DFT-PBEsol run on hexagonal Mg6MnAs2 (P-62m), -0.75% [0001] uniaxial strain finished: density of states within about 0.2 eV of the Fermi level = 0.604 states/eV per atom, spin polarisation near the Fermi level = -50.77 %, largest spin moment on one atom = 3.401 μB, orbital moment of the most magnetic element = 0.033 μB, energy relative to the unstrained cell = 0.196 meV/atom, uniaxial stress, positive in tension = -0.404 GPa
LAK run on hexagonal Ta2Sn (P6_3/mmc) finished: density of states within about 0.2 eV of the Fermi level = 0.715 states/eV per atom
DFT (LDA) run on tetragonal CoPd4Ni2Cu (P4mm), +2% biaxial strain parallel to (001) finished: density of states within about 0.2 eV of the Fermi level = 1.315 states/eV per atom, spin polarisation near the Fermi level = -67.98 %, largest spin moment on one atom = 1.918 μB
DFT-HSE06 run on triclinic CoNiPt2 (P-1) finished: density of states within about 0.2 eV of the Fermi level = 0.291 states/eV per atom, spin polarisation near the Fermi level = -13.80 %, largest spin moment on one atom = 2.388 μB
WC run on orthorhombic ZrTaMo4 (Cmmm), +2.4% [010]/[001] shear strain finished: density of states within about 0.2 eV of the Fermi level = 0.542 states/eV per atom
DFT-PBEsol run on tetragonal ErCoC (P4_2/mmc), +1.6% [100] uniaxial strain finished: density of states within about 0.2 eV of the Fermi level = 1.941 states/eV per atom, spin polarisation near the Fermi level = -76.48 %, largest spin moment on one atom = 2.669 μB, energy relative to the unstrained cell = 3.689 meV/atom, uniaxial stress, positive in tension = 5.147 GPa
DFT (LDA) run on orthorhombic PbCd2SnTe4 (Pmmm) finished: density of states within about 0.2 eV of the Fermi level = 0.222 states/eV per atom
r²SCAN+D3(BJ) run on A7 phosphorus finished: density of states within about 0.2 eV of the Fermi level = 0.150 states/eV per atom, mean Fermi velocity = 6.665 10⁵ m/s
rev-vdW-DF2 run on SnHfSSe3 (Pm), on the lattice of SnTiSSe3 finished: density of states within about 0.2 eV of the Fermi level = 0.223 states/eV per atom
SCAN run on monoclinic Zr5TeS3 (Cm) finished: density of states within about 0.2 eV of the Fermi level = 0.617 states/eV per atom
vdW-DF-C09 run on trigonal HfSnVS6 (P312) finished: density of states within about 0.2 eV of the Fermi level = 0.401 states/eV per atom, spin polarisation near the Fermi level = 30.94 %, largest spin moment on one atom = 0.789 μB
DFT-HSE06 run on trigonal HfZrSnTe6 (P3m1) finished: density of states within about 0.2 eV of the Fermi level = 0.119 states/eV per atom
HSE12+SOC run on tetragonal V2NbGa2 (P4/mbm), -0.8% [110] uniaxial strain finished: density of states within about 0.2 eV of the Fermi level = 0.330 states/eV per atom
DFT-HSE06 run on Hf2O3 (C2/m), +0.75% uniaxial strain along [010] finished: density of states within about 0.2 eV of the Fermi level = 0.275 states/eV per atom
DFT-r2SCAN run on rhombohedral Zr4NbCN4 (R3m), +3.6% biaxial strain parallel to (0001) (remark: doubtful: the k-mesh, or the interpolation on it, may be too coarse) finished: density of states within about 0.2 eV of the Fermi level = 0.341 states/eV per atom
r²SCAN+D4 run on Cu2Ag7 (P-31m), at 6 GPa finished: density of states within about 0.2 eV of the Fermi level = 0.221 states/eV per atom
DFT-HSE06 run on Ni7Al (I4/mmm) finished: density of states within about 0.2 eV of the Fermi level = 0.264 states/eV per atom, spin polarisation near the Fermi level = -4.78 %, largest spin moment on one atom = 1.004 μB
DFT-HSE06 run on PtZn2Ge (P63/mmc), +3% biaxial strain in the (0001) plane finished: density of states within about 0.2 eV of the Fermi level = 0.131 states/eV per atom
TASK run on orthorhombic YWO4 (Cmmm), -1.5% biaxial strain parallel to (010) finished: density of states within about 0.2 eV of the Fermi level = 0.425 states/eV per atom
r²SCAN-L run on hexagonal Sb2Te, +4.5% [11-20]/[1-100] shear strain finished: density of states within about 0.2 eV of the Fermi level = 0.092 states/eV per atom
BLYP run on tetragonal LuCoGa5 (P4/mmm) finished: density of states within about 0.2 eV of the Fermi level = 0.290 states/eV per atom
mBEEF run on Ag2Cu7 (P-31m), on the lattice of Ni2Cu7 finished: density of states within about 0.2 eV of the Fermi level = 0.246 states/eV per atom
rMS-RPBEl run on tetragonal YFeGa (P4/nmm), +2% biaxial strain parallel to (110) finished: density of states within about 0.2 eV of the Fermi level = 0.606 states/eV per atom, energy relative to the unstrained cell = 8.168 meV/atom, mean in-plane stress, positive in tension = 3.475 GPa
AM05 run on tetragonal RhNi2Cu2Al5 (P4mm), -0.5% biaxial strain parallel to (001) finished: density of states within about 0.2 eV of the Fermi level = 0.342 states/eV per atom